Relaxed structures from a DFT study of interstitial H in amorphous In-La oxide (In:La = 5:1)

They can include metastable forms and reference structures, such as a clean host or a free molecule. Learned potentials proposed many of the starting structures, and made any amorphous part.

A periodic cell (HIn50La10O90, charge +1), relaxed in HSE06:
151
Lattice="12.749 0 0 0 12.749 0 0 0 12.749" pbc="T T T"
In 8.692 0.501 0.055
O 0.337 6.534 0.102
La 6.185 10.253 0.235
In 3.658 3.666 0.27
In 9.646 3.948 0.41
In 7.809 6.856 0.424
O 3.057 6.109 0.477
In 5.494 0.533 0.9
O 7.193 1.769 1.042
O 11.297 8.41 1.03
O 5.857 6.674 1.113
O 8.029 8.897 1.234
O 12.556 3.232 1.256
In 1.083 4.956 1.282
In 11.74 12.209 1.275
O 9.46 5.917 1.439
O 9.552 11.943 1.404
O 1.039 0.19 1.593
In 3.644 7.862 1.689
La 2.696 11.402 1.706
O 5.154 3.735 1.798
O 1.801 8.965 1.768
O 9.563 2.834 2.107
O 2.394 3.278 2.054
O 6.524 11.849 2.293
In 9.976 9.201 2.384
O 4.099 0.629 2.45
O 4.846 9.463 2.615
In 0.786 1.929 2.685
O 11.755 10.479 2.76
In 7.593 2.557 2.861
In 5.724 5.468 2.879
O 0.754 5.964 3.049
O 11.699 0.533 3.228
In 6.803 8.886 3.222
In 8.426 11.963 3.241
In 4.031 2.675 3.288
La 0.273 8.221 3.35
O 4.209 6.864 3.431
In 9.137 5.889 3.537
O 10.554 7.599 3.63
O 7.237 6.919 3.659
O 8.581 9.962 3.707
O 7.37 4.34 3.847
In 10.627 2.273 3.883
O 8.74 1.138 4.008
In 5.399 12.531 4.008
O 5.884 1.866 4.121
O 12.68 2.833 4.324
O 10.453 4.432 4.304
O 3.649 11.442 4.409
In 12.587 4.866 4.499
In 11.862 11.55 4.544
O 4.555 4.434 4.595
O 2.687 1.821 4.765
O 2.266 8.266 4.898
In 4.026 9.429 4.866
In 3.258 6.213 5.106
O 7.123 11.967 5.123
O 6.062 9.048 5.26
O 12.157 9.379 5.417
In 6.152 3.373 5.628
O 1.739 4.947 5.719
In 10.615 7.961 5.686
O 0.889 11.559 5.688
O 10.187 11.89 5.681
O 9.069 6.536 5.759
In 2.52 12.746 5.766
O 11.995 6.202 5.969
In 8.623 0.604 6.104
O 10.283 2.083 6.14
La 6.851 6.849 6.246
In 2.554 3.13 6.413
In 7.444 10.404 6.464
La 9.95 4.613 6.631
In 1.146 9.556 6.626
O 9.094 9.128 6.746
O 7.47 4.51 6.838
O 7.057 1.798 6.872
O 4.401 6.531 6.942
O 3.245 9.664 7.003
O 4.106 12.639 7.049
O 4.59 3.029 7.065
O 1.238 1.68 7.386
In 11.851 1.969 7.544
In 0.686 5.644 7.548
O 12.016 4.068 7.703
O 1.424 7.645 7.803
O 11.377 7.945 7.832
H 11.712 8.864 7.779
O 8.313 12.028 7.835
La 10.547 11.17 7.888
O 6.149 10.037 7.986
In 5.268 1.252 8.145
O 2.186 4.207 8.318
In 3.423 7.784 8.303
In 7.879 3 8.432
In 4.242 10.959 8.361
O 7.42 7.328 8.541
O 0.051 10.085 8.476
In 9.414 7.933 8.568
O 11.566 0.357 8.87
O 9.889 2.875 8.94
O 9.718 5.832 9.004
La 4.472 4.521 9.076
In 1.706 2.426 9.362
O 3.825 2.103 9.531
In 0.122 8.188 9.514
O 9.74 9.722 9.46
O 6.945 1.585 9.643
O 6.823 4.353 9.597
O 4.314 9.113 9.63
O 5.298 12.339 9.57
O 0.193 5.998 9.678
In 6.419 8.809 9.66
In 11.309 4.56 9.755
O 2.747 11.449 9.941
In 7.397 12.175 9.945
O 3.453 6.419 10.042
O 12.437 2.787 10.154
In 8.007 5.915 10.319
In 10.489 1.389 10.44
La 0.408 11.882 10.687
In 3.761 0.382 10.934
O 7.284 10.179 10.912
O 9.334 12.367 10.852
O 1.685 1.113 11.042
O 1.616 8.325 11.021
O 6.5 7.244 11.104
O 11.646 8.387 11.144
In 1.694 6.122 11.263
In 3.124 9.798 11.264
O 4.819 4.497 11.487
La 6.643 2.938 11.642
O 9.142 7.37 11.585
La 9.752 9.834 11.676
O 10.961 4.776 11.8
O 9.175 2.292 11.851
In 4.762 6.568 11.949
O 1.779 4.039 12.006
O 11.754 0.791 12.139
In 0.316 2.425 12.164
O 7.893 4.859 12.219
O 6.854 12.468 12.169
O 4.497 1.815 12.327
O 1.637 10.717 12.414
O 11.788 10.861 12.375
In 11.002 6.754 12.471
O 4.341 8.694 12.557
In 0.326 9.036 12.724
O 4.227 11.696 12.658

A periodic cell (HIn50La10O90, charge +1), relaxed in r2SCAN:
151
Lattice="12.749 0 0 0 12.749 0 0 0 12.749" pbc="T T T"
In 8.694 0.498 0.083
O 0.335 6.575 0.083
La 6.142 10.234 0.217
In 3.654 3.692 0.265
In 9.662 3.927 0.42
In 7.783 6.848 0.448
O 3.045 6.06 0.525
In 5.486 0.519 0.92
O 11.277 8.409 1.02
O 7.196 1.745 1.083
O 5.805 6.721 1.144
O 8.027 8.904 1.224
In 11.757 12.216 1.224
O 12.557 3.241 1.272
In 1.09 4.973 1.255
O 9.487 5.927 1.443
O 9.559 11.899 1.415
O 1.046 0.212 1.567
In 3.643 7.84 1.699
La 2.679 11.368 1.684
O 5.199 3.763 1.792
O 1.796 8.944 1.754
O 2.413 3.288 2.041
O 9.572 2.788 2.102
O 6.505 11.815 2.305
In 9.969 9.226 2.377
O 4.087 0.62 2.48
O 4.798 9.51 2.579
In 0.82 1.935 2.703
O 11.8 10.484 2.711
In 7.593 2.576 2.886
In 5.737 5.503 2.915
O 0.799 5.961 3.047
O 11.705 0.526 3.226
In 6.787 8.931 3.193
In 4.057 2.696 3.272
La 0.261 8.213 3.323
In 8.41 11.985 3.251
In 9.169 5.937 3.549
O 4.258 6.987 3.533
O 7.263 6.958 3.63
O 10.588 7.66 3.677
O 8.587 9.979 3.722
In 10.64 2.275 3.89
O 7.394 4.361 3.892
O 8.746 1.149 4.036
In 5.375 12.514 4.023
O 5.877 1.873 4.138
O 10.485 4.442 4.276
O 12.7 2.821 4.354
O 3.539 11.41 4.379
In 12.605 4.869 4.498
In 11.754 11.551 4.49
O 4.554 4.463 4.574
O 2.66 1.845 4.722
In 3.99 9.37 4.819
O 2.191 8.252 4.936
In 3.26 6.2 5.134
O 7.102 11.997 5.124
O 6.038 9.102 5.21
O 12.199 9.545 5.407
In 6.167 3.407 5.638
In 2.655 0.043 5.737
O 1.734 4.933 5.726
O 9.102 6.519 5.727
O 10.14 11.837 5.696
In 10.67 7.989 5.766
O 0.772 11.866 5.922
O 12.035 6.25 5.965
O 10.293 2.069 6.132
In 8.649 0.592 6.15
La 6.916 6.974 6.272
In 2.52 3.112 6.423
In 7.428 10.432 6.457
La 9.937 4.598 6.611
O 8.958 9.027 6.716
In 1.111 9.431 6.699
H 0.48 12.325 6.729
O 7.081 1.818 6.874
O 7.456 4.546 6.884
O 4.574 3.006 7.037
O 4.415 6.517 6.967
O 3.214 9.674 6.985
O 4.256 12.599 6.967
O 1.254 1.606 7.41
In 11.81 1.947 7.612
In 0.674 5.629 7.554
O 12.021 4.044 7.667
O 1.429 7.614 7.818
O 11.317 8.188 7.807
La 10.604 10.87 7.839
O 8.323 11.976 7.842
O 6.115 9.903 7.927
In 5.322 1.245 8.142
O 2.185 4.194 8.329
In 3.433 7.784 8.321
In 4.269 10.931 8.346
In 7.91 3.005 8.447
O 7.446 7.253 8.604
In 9.467 7.848 8.614
O 0.246 10.253 8.562
O 11.544 0.241 8.827
O 9.931 2.798 8.921
La 4.51 4.54 9.034
O 9.707 5.729 9.015
In 1.742 2.415 9.39
In 12.733 8.243 9.401
O 3.873 2.088 9.529
O 9.554 9.704 9.486
O 5.331 12.312 9.543
O 6.992 1.561 9.645
O 6.827 4.316 9.633
O 0.128 6.002 9.646
O 4.336 9.101 9.646
In 6.461 8.784 9.665
In 11.31 4.507 9.756
O 2.782 11.46 9.911
In 7.435 12.153 9.932
O 3.439 6.412 10.043
O 12.432 2.715 10.116
In 10.483 1.314 10.435
In 7.995 5.887 10.355
La 0.421 11.844 10.587
In 3.787 0.367 10.937
O 1.551 8.331 10.925
O 7.235 10.191 10.927
O 9.341 12.321 10.907
O 1.703 1.098 11.053
O 11.58 8.379 11.105
In 1.633 6.138 11.191
O 6.495 7.246 11.157
In 3.087 9.771 11.224
O 4.817 4.501 11.471
O 9.123 7.334 11.584
La 6.632 2.903 11.663
La 9.715 9.838 11.711
O 9.168 2.284 11.834
O 11.004 4.736 11.815
In 4.723 6.569 11.942
O 1.754 4.046 11.955
O 11.729 0.795 12.159
In 0.315 2.409 12.171
O 6.84 12.491 12.165
O 7.875 4.841 12.274
O 11.784 10.849 12.329
O 4.479 1.816 12.354
O 1.629 10.702 12.393
In 10.982 6.738 12.465
O 4.282 8.668 12.545
O 4.218 11.697 12.649
In 0.304 9.019 12.673

A periodic cell (HIn50La10O90, charge +1), relaxed in HSE06:
151
Lattice="12.749 0 0 0 12.749 0 0 0 12.749" pbc="T T T"
In 8.657 0.49 0.08
O 0.332 6.554 0.072
La 6.149 10.248 0.232
In 3.651 3.68 0.266
In 9.646 3.935 0.424
In 7.796 6.845 0.45
O 3.054 6.081 0.509
In 5.475 0.537 0.908
O 11.303 8.394 1.038
O 7.181 1.764 1.076
O 5.835 6.681 1.127
O 12.562 3.242 1.224
In 1.091 4.971 1.249
O 8.028 8.896 1.232
In 11.743 12.207 1.221
O 9.558 11.935 1.405
O 9.472 5.928 1.459
O 1.034 0.173 1.6
In 3.66 7.839 1.697
La 2.681 11.364 1.666
O 5.156 3.753 1.8
O 1.822 8.951 1.778
O 2.398 3.267 2.039
O 9.562 2.838 2.129
O 6.533 11.837 2.282
In 9.989 9.204 2.383
O 4.098 0.613 2.481
In 0.775 1.937 2.646
O 4.855 9.464 2.592
O 11.78 10.487 2.731
In 7.597 2.562 2.889
In 5.739 5.477 2.903
O 0.759 5.96 3.028
O 11.675 0.539 3.204
In 6.819 8.902 3.213
In 8.429 11.976 3.236
In 4.043 2.686 3.28
La 0.297 8.217 3.34
O 4.245 6.912 3.49
In 9.179 5.937 3.56
O 7.271 6.934 3.646
O 10.607 7.663 3.695
O 8.601 9.981 3.693
In 10.629 2.283 3.9
O 7.372 4.343 3.878
O 8.747 1.132 4.032
In 5.426 12.51 3.981
O 5.879 1.862 4.132
O 12.688 2.837 4.291
O 10.48 4.453 4.304
O 3.626 11.378 4.36
In 12.608 4.871 4.496
In 11.775 11.579 4.485
O 4.563 4.438 4.586
O 2.7 1.84 4.764
In 4.019 9.347 4.841
O 2.246 8.219 4.928
In 3.276 6.175 5.129
O 7.118 11.966 5.119
O 6.055 9.056 5.236
O 12.266 9.551 5.409
In 6.156 3.38 5.64
O 1.742 4.917 5.728
O 10.199 11.875 5.723
In 2.719 12.744 5.659
O 9.112 6.547 5.753
In 10.701 7.995 5.769
O 0.777 11.988 5.853
O 12.054 6.243 5.963
In 8.649 0.583 6.147
O 10.27 2.088 6.145
La 6.907 6.912 6.261
In 2.512 3.094 6.442
In 7.432 10.425 6.483
La 9.938 4.617 6.617
H 0.523 12.596 6.569
O 9.022 9.094 6.709
In 1.114 9.422 6.744
O 7.07 1.797 6.881
O 7.475 4.516 6.855
O 4.417 6.524 6.955
O 3.198 9.686 6.985
O 4.192 12.604 7.022
O 4.573 3.007 7.058
O 1.162 1.652 7.421
In 0.67 5.618 7.557
In 11.746 1.972 7.661
O 11.983 4.07 7.698
O 1.433 7.602 7.829
O 11.327 8.173 7.805
La 10.62 10.892 7.844
O 8.335 11.98 7.841
O 6.115 9.968 7.96
In 5.301 1.244 8.149
O 2.173 4.183 8.33
In 3.432 7.753 8.321
In 7.893 2.998 8.441
In 4.246 10.933 8.365
O 7.446 7.3 8.565
In 9.457 7.873 8.568
O 0.24 10.236 8.587
O 11.52 0.255 8.87
O 9.905 2.797 8.947
O 9.694 5.76 9.025
La 4.478 4.501 9.075
In 1.708 2.399 9.369
In 12.72 8.23 9.412
O 3.836 2.08 9.521
O 9.584 9.699 9.484
O 5.317 12.325 9.55
O 6.97 1.571 9.65
O 6.821 4.327 9.614
O 0.131 6.002 9.649
O 4.318 9.083 9.626
In 6.444 8.792 9.66
In 11.293 4.534 9.767
O 2.788 11.442 9.947
In 7.415 12.153 9.93
O 3.436 6.394 10.047
O 12.421 2.748 10.123
In 7.988 5.903 10.341
In 10.467 1.305 10.462
La 0.425 11.84 10.608
In 3.778 0.368 10.936
O 1.542 8.319 10.932
O 7.228 10.184 10.929
O 9.303 12.328 10.916
O 1.69 1.096 11.036
O 6.477 7.229 11.109
O 11.583 8.372 11.12
In 1.634 6.136 11.196
In 3.083 9.738 11.225
O 4.822 4.489 11.483
O 9.115 7.344 11.605
La 6.644 2.919 11.655
La 9.713 9.829 11.687
O 10.966 4.758 11.815
O 9.171 2.272 11.865
In 4.737 6.556 11.949
O 1.766 4.051 11.97
O 11.755 0.785 12.145
In 0.314 2.418 12.139
O 6.82 12.482 12.173
O 4.485 1.819 12.333
O 7.886 4.844 12.251
O 11.779 10.842 12.333
O 1.629 10.675 12.395
In 10.981 6.744 12.471
O 4.305 8.674 12.545
In 0.297 9.014 12.671
O 4.216 11.708 12.671

A periodic cell (HIn50La10O90, charge +1), relaxed in r2SCAN:
151
Lattice="12.749 0 0 0 12.749 0 0 0 12.749" pbc="T T T"
In 0.315 8.995 0.036
In 8.671 0.547 0.087
O 0.264 6.628 0.079
La 6.102 10.26 0.215
In 3.615 3.718 0.265
In 9.6 3.953 0.383
In 7.713 6.859 0.381
O 2.966 6.084 0.483
O 11.106 8.487 0.827
In 5.463 0.546 0.904
O 7.155 1.794 1.044
O 5.75 6.72 1.106
O 7.991 8.898 1.134
In 1.016 4.972 1.243
O 12.538 3.2 1.3
In 11.744 12.194 1.259
O 9.439 5.95 1.37
O 9.55 11.914 1.366
O 1.033 0.236 1.522
In 3.591 7.843 1.69
La 2.684 11.399 1.721
O 5.156 3.787 1.781
O 1.726 8.931 1.787
O 9.535 2.779 2.039
O 2.377 3.316 2.047
O 6.481 11.863 2.275
O 4.054 0.661 2.449
In 9.954 9.189 2.379
O 4.757 9.521 2.532
O 11.776 10.456 2.722
In 0.829 1.92 2.752
In 7.557 2.58 2.864
In 5.723 5.518 2.902
O 0.721 5.976 3.019
In 6.731 8.91 3.15
O 11.71 0.53 3.211
In 8.4 11.979 3.232
In 4.029 2.721 3.269
In 9.141 5.931 3.499
O 4.221 6.964 3.485
La 0.259 8.22 3.466
O 7.245 6.96 3.577
O 8.518 9.968 3.631
O 10.585 7.633 3.653
In 10.615 2.283 3.815
O 7.383 4.367 3.86
O 8.721 1.156 3.978
In 5.333 12.567 4.012
O 5.851 1.911 4.127
O 10.472 4.442 4.219
O 12.674 2.806 4.407
O 3.553 11.454 4.364
In 12.583 4.863 4.483
In 11.816 11.553 4.529
O 4.538 4.47 4.584
O 2.628 1.826 4.695
In 3.96 9.435 4.82
O 2.206 8.267 4.93
O 7.067 12.036 5.079
In 3.297 6.229 5.151
O 5.994 9.117 5.161
O 12.059 9.469 5.489
In 6.178 3.451 5.632
O 9.069 6.477 5.648
O 10.072 11.832 5.586
O 1.737 4.967 5.709
O 0.815 11.627 5.738
In 2.492 0.019 5.779
In 10.583 7.933 5.811
O 10.254 2.098 6.038
O 12.008 6.233 5.961
In 8.634 0.593 6.101
In 2.542 3.132 6.369
La 7.028 7.142 6.386
In 7.346 10.472 6.391
O 8.847 9.057 6.547
La 9.922 4.608 6.59
In 1.08 9.63 6.671
O 7.06 1.808 6.837
O 7.514 4.525 6.888
O 4.574 3.036 7.028
O 4.423 6.53 6.994
O 3.202 9.696 6.987
O 4.167 12.617 6.965
O 1.264 1.623 7.342
In 11.855 1.978 7.365
In 0.671 5.656 7.529
O 12.025 4.041 7.668
La 10.429 10.645 7.697
O 1.397 7.683 7.766
O 8.278 11.967 7.801
O 11.178 8.122 7.87
O 6.08 9.806 7.857
In 5.295 1.247 8.1
H 12.502 12.41 8.122
O 2.145 4.17 8.31
In 3.415 7.837 8.283
In 4.271 10.933 8.332
In 7.932 2.956 8.414
O 11.729 0.142 8.476
O 0.16 10.305 8.572
O 7.653 7.291 8.671
O 9.968 2.599 8.821
La 4.429 4.565 9.011
O 9.684 5.531 9.098
In 1.717 2.372 9.348
In 9.741 7.696 9.279
In 0.026 8.282 9.334
O 3.849 2.071 9.506
O 9.399 9.742 9.502
O 5.329 12.308 9.511
O 6.99 1.539 9.615
O 6.733 4.231 9.555
O 0.13 5.991 9.62
In 6.536 8.797 9.636
O 4.349 9.107 9.646
In 11.362 4.443 9.758
O 2.766 11.447 9.915
In 7.446 12.167 9.907
O 3.352 6.462 10.033
O 12.396 2.619 10.136
In 7.85 5.795 10.297
In 10.485 1.376 10.476
La 0.442 11.786 10.692
O 11.352 8.242 10.843
In 3.784 0.361 10.917
O 7.188 10.229 10.938
O 9.385 12.366 10.859
O 1.694 1.085 11.04
O 1.435 8.39 10.971
O 6.423 7.223 11.097
In 1.58 6.155 11.201
In 3.074 9.758 11.209
O 4.755 4.515 11.443
O 9.048 7.29 11.465
La 6.558 2.876 11.612
La 9.677 9.912 11.737
O 9.13 2.316 11.806
O 11.024 4.71 11.822
In 4.656 6.588 11.914
O 1.686 4.054 11.976
O 11.726 0.745 12.142
O 6.841 12.545 12.123
In 0.337 2.351 12.215
O 7.802 4.83 12.236
O 4.434 1.834 12.337
O 11.812 10.791 12.335
In 10.916 6.725 12.418
O 1.65 10.697 12.435
O 4.236 8.671 12.544
O 4.206 11.727 12.647

A periodic cell (HIn50La10O90, charge +1), relaxed in HSE06:
151
Lattice="12.749 0 0 0 12.749 0 0 0 12.749" pbc="T T T"
In 8.641 0.539 0.078
O 0.253 6.625 0.066
In 0.32 8.992 0.059
La 6.105 10.277 0.223
In 3.611 3.708 0.263
In 9.59 3.963 0.388
In 7.72 6.86 0.376
O 2.962 6.111 0.464
O 11.089 8.495 0.8
In 5.457 0.567 0.9
O 7.151 1.808 1.042
O 5.776 6.682 1.086
O 7.97 8.894 1.132
O 12.543 3.206 1.23
In 1.016 4.979 1.23
In 11.736 12.178 1.259
O 9.423 5.955 1.378
O 9.552 11.948 1.356
O 1.022 0.193 1.548
In 3.598 7.846 1.692
La 2.696 11.401 1.714
O 5.115 3.781 1.788
O 1.728 8.929 1.8
O 2.365 3.298 2.038
O 9.535 2.83 2.069
O 6.493 11.885 2.262
O 4.061 0.662 2.45
In 9.975 9.165 2.384
O 4.789 9.489 2.544
In 0.787 1.928 2.668
O 11.765 10.448 2.736
In 7.571 2.568 2.869
In 5.728 5.497 2.888
O 0.683 5.974 2.998
O 11.69 0.526 3.197
In 6.749 8.891 3.157
In 8.404 11.974 3.209
In 4.016 2.718 3.28
O 4.198 6.879 3.43
In 9.144 5.924 3.505
La 0.297 8.213 3.501
O 7.247 6.948 3.587
O 8.529 9.971 3.59
O 10.604 7.63 3.66
In 10.616 2.283 3.827
O 7.371 4.356 3.839
O 8.731 1.137 3.974
In 5.368 12.575 3.987
O 5.86 1.908 4.119
O 10.47 4.446 4.246
O 12.676 2.826 4.313
O 3.615 11.455 4.373
In 12.586 4.865 4.479
In 11.83 11.56 4.524
O 4.548 4.445 4.6
O 2.676 1.831 4.749
O 2.267 8.246 4.909
In 3.98 9.447 4.854
In 3.327 6.213 5.146
O 7.082 12.014 5.071
O 6.004 9.096 5.174
O 12.097 9.451 5.49
In 6.176 3.434 5.636
O 10.128 11.853 5.625
In 2.52 0.006 5.748
O 1.751 4.965 5.711
O 9.082 6.486 5.653
O 0.852 11.614 5.695
In 10.598 7.933 5.812
O 10.261 2.101 6.048
O 12.024 6.227 5.959
In 8.644 0.581 6.095
In 2.551 3.134 6.389
La 7.055 7.153 6.383
In 7.341 10.477 6.415
O 8.851 9.074 6.529
La 9.925 4.612 6.587
In 1.077 9.655 6.7
O 7.056 1.781 6.84
O 7.542 4.486 6.867
O 4.428 6.548 6.985
O 3.188 9.704 6.995
O 4.113 12.622 7.023
O 4.586 3.045 7.055
O 1.212 1.663 7.354
In 11.81 1.994 7.434
In 0.674 5.651 7.527
O 11.999 4.061 7.684
La 10.427 10.645 7.701
O 1.39 7.688 7.772
O 8.284 11.965 7.798
O 11.165 8.135 7.866
O 6.071 9.843 7.881
In 5.282 1.248 8.108
H 12.491 12.427 8.162
O 2.147 4.171 8.31
In 3.406 7.823 8.275
In 7.917 2.943 8.405
In 4.254 10.935 8.355
O 11.713 0.141 8.513
O 0.155 10.306 8.581
O 7.654 7.319 8.665
O 9.946 2.58 8.837
La 4.414 4.55 9.042
O 9.678 5.55 9.105
In 1.711 2.364 9.324
In 9.729 7.71 9.27
In 0.014 8.281 9.332
O 3.833 2.071 9.505
O 6.734 4.235 9.544
O 9.413 9.754 9.507
O 5.322 12.317 9.517
O 6.979 1.544 9.622
O 0.141 5.995 9.615
In 6.512 8.798 9.64
O 4.325 9.096 9.632
In 11.358 4.477 9.762
In 7.432 12.167 9.91
O 3.347 6.456 10.035
O 2.776 11.436 9.955
O 12.385 2.649 10.12
In 7.843 5.804 10.284
In 10.471 1.374 10.496
La 0.459 11.785 10.722
O 11.327 8.221 10.815
In 3.784 0.366 10.92
O 7.179 10.223 10.937
O 9.355 12.378 10.87
O 1.69 1.094 11.018
O 1.41 8.396 10.978
O 6.398 7.203 11.057
In 1.582 6.167 11.201
In 3.066 9.729 11.213
O 4.757 4.506 11.451
O 9.029 7.303 11.469
La 6.569 2.892 11.607
La 9.68 9.904 11.723
O 9.139 2.308 11.837
O 10.99 4.73 11.816
In 4.664 6.577 11.925
O 1.697 4.071 11.98
O 11.759 0.736 12.107
O 6.825 12.537 12.134
In 0.333 2.374 12.158
O 7.814 4.832 12.214
O 4.446 1.84 12.321
O 11.819 10.782 12.341
In 10.908 6.736 12.4
O 1.661 10.68 12.448
O 4.251 8.68 12.549
O 4.207 11.746 12.673

A periodic cell (HIn50La10O90, charge -1), relaxed in r2SCAN:
151
Lattice="12.749 0 0 0 12.749 0 0 0 12.749" pbc="T T T"
In 8.709 0.536 0.092
O 0.319 6.614 0.08
La 6.154 10.278 0.224
In 3.607 3.735 0.315
In 9.657 3.942 0.419
O 3.053 6.138 0.432
In 7.79 6.871 0.423
In 5.478 0.551 0.921
O 11.216 8.458 0.979
O 7.182 1.785 1.07
O 5.83 6.727 1.134
O 8.017 8.915 1.224
In 11.756 12.218 1.248
In 0.906 4.943 1.309
O 12.459 3.148 1.372
O 9.464 5.931 1.448
O 9.548 11.923 1.433
O 1.054 0.231 1.556
In 3.621 7.871 1.659
O 1.775 8.972 1.74
La 2.689 11.393 1.688
O 5.169 3.772 1.801
O 9.55 2.775 2.085
O 2.374 3.33 2.141
O 6.497 11.86 2.33
In 9.955 9.23 2.402
O 4.081 0.649 2.469
O 4.788 9.518 2.556
O 11.782 10.49 2.737
In 0.844 1.91 2.785
In 7.586 2.57 2.893
In 5.727 5.508 2.901
O 0.598 6.023 3.001
O 11.728 0.527 3.234
In 6.753 8.921 3.184
In 4.046 2.697 3.286
In 8.407 11.984 3.285
O 4.21 6.925 3.432
La 0.25 8.28 3.357
In 9.143 5.937 3.56
O 7.233 6.962 3.661
O 10.562 7.652 3.681
O 8.545 9.969 3.727
In 10.645 2.267 3.864
O 7.375 4.366 3.874
O 8.75 1.163 4.045
O 5.876 1.887 4.145
In 5.342 12.543 4.065
O 10.443 4.415 4.272
O 12.68 2.813 4.42
O 3.547 11.461 4.389
In 12.55 4.869 4.482
In 11.856 11.564 4.539
O 4.534 4.454 4.601
O 2.628 1.784 4.693
O 2.216 8.293 4.882
In 3.977 9.454 4.855
In 3.264 6.258 5.111
O 7.102 12.02 5.142
O 6.023 9.123 5.198
O 12.121 9.467 5.438
O 1.698 4.99 5.531
In 6.175 3.428 5.646
O 10.125 11.811 5.635
O 9.093 6.485 5.724
In 10.64 7.957 5.794
O 0.82 11.631 5.789
In 2.487 0.029 5.859
O 11.959 6.191 6.001
O 10.341 2.044 6.137
In 8.689 0.596 6.163
In 2.566 3.173 6.274
La 6.933 7.016 6.308
In 7.457 10.443 6.448
La 9.96 4.568 6.646
O 8.935 8.997 6.736
In 1.097 9.595 6.683
O 7.114 1.819 6.867
O 7.481 4.551 6.883
O 4.443 6.61 6.891
O 4.236 12.589 6.928
O 4.601 2.983 7.014
O 3.222 9.686 6.988
O 1.341 1.657 7.412
In 11.93 1.893 7.536
In 0.683 5.651 7.491
O 12.063 4.005 7.694
O 1.411 7.664 7.751
O 11.313 8.178 7.835
La 10.67 10.883 7.793
O 8.357 11.975 7.839
O 6.135 9.886 7.905
O 2.256 4.313 7.993
In 5.34 1.218 8.094
In 3.417 7.79 8.287
In 4.29 10.938 8.329
In 7.883 3.026 8.459
O 7.48 7.277 8.635
O 0.242 10.26 8.613
In 9.497 7.883 8.702
O 11.531 0.265 8.824
O 9.902 2.852 8.924
O 9.73 5.744 9.035
La 4.395 4.468 9.088
In 1.779 2.563 9.395
In 0.026 8.229 9.389
O 3.926 2.013 9.473
O 9.601 9.78 9.484
O 5.37 12.291 9.526
O 6.778 4.337 9.627
O 0.179 5.985 9.635
O 4.338 9.109 9.62
O 7.005 1.562 9.653
In 6.456 8.802 9.671
In 11.336 4.503 9.762
O 2.8 11.467 9.897
In 7.465 12.168 9.93
O 3.467 6.455 10.02
O 12.408 2.711 10.186
H 2.419 3.999 10.319
In 7.985 5.881 10.336
In 10.494 1.359 10.414
La 0.434 11.874 10.575
In 3.782 0.387 10.918
O 1.568 8.313 10.931
O 7.255 10.203 10.928
O 9.352 12.358 10.923
O 1.703 1.111 11.042
O 11.587 8.396 11.075
In 1.669 6.088 11.224
O 6.513 7.268 11.161
In 3.089 9.772 11.199
O 4.811 4.51 11.527
O 9.126 7.359 11.547
La 6.607 2.917 11.656
La 9.745 9.877 11.715
O 9.168 2.312 11.829
O 11.009 4.764 11.831
In 4.74 6.594 11.922
O 11.697 0.781 12.182
In 0.316 2.35 12.237
O 6.852 12.515 12.176
O 1.618 4.07 12.283
O 7.879 4.855 12.254
O 11.809 10.858 12.344
O 4.45 1.849 12.359
In 10.979 6.771 12.438
O 1.647 10.71 12.378
O 4.317 8.72 12.527
In 0.316 9.015 12.666
O 4.226 11.735 12.652
